Calculated properties

Calculations on Fe3OF7 [P2/m] with r2SCAN+U yield a maximum atomic magnetic moment μ_max of 4.04 μ_B, a magnetisation μ0M of 0.00 T and an E(lowest non-FM order) − E(FM) of -156 meV per magnetic atom. With r2SCAN+U, we obtain for NaBa2Cu2O5 [Immm] a maximum atomic magnetic moment μ_max of 0.39 μ_B, a magnetisation μ0M of 0.00 T, an absolute value of the spin polarization at EF of 0.00 % and an E(lowest non-FM order) − E(FM) of -18 meV per magnetic atom. Calculations on miguelromeroite (Mn5(HAsO4)2(AsO4)2·4H2O) with r2SCAN+U yield a maximum atomic magnetic moment μ_max of 4.26 μ_B, a magnetisation μ0M of 0.14 T and an E(lowest non-FM order) − E(FM) of -5 meV per magnetic atom. Calculations on CaCu3Re4O12 [Im-3] with r2SCAN+U yield a maximum atomic magnetic moment μ_max of 1.06 μ_B, a magnetisation μ0M of 0.00 T and an E(lowest non-FM order) − E(FM) of -152 meV per magnetic atom.